DFT results

ErIrGa (Pnma), neutral Ga monovacancy, Ga-rich regime by DFT-r2SCAN => formation energy before relaxation 2.66 eV, net magnetic moment change without the 4f contribution 0.0 μ_B
rhombohedral MoB$_{2}$, neutral Mo monovacancy, Mo-rich regime by DFT-r2SCAN => formation energy before relaxation 3.23 eV, change in total magnetic moment 0.0 μ_B
Aurivillius-phase SrBi$_{2}$Ta$_{2}$O$_{9}$ (Cmc2$_{1}$), neutral Sr monovacancy, Sr-rich regime by DFT-r2SCAN => formation energy before relaxation 10.69 eV, change in total magnetic moment 0.0 μ_B
Mn$_{6}$Ni$_{16}$P$_{7}$ (Fm$\bar{3}$m), neutral Ni monovacancy, 32f site at (0.12, 0.12, 0.12), Ni-rich conditions by DFT-r2SCAN => formation energy before relaxation 0.93 eV, change in total magnetic moment 0.3 μ_B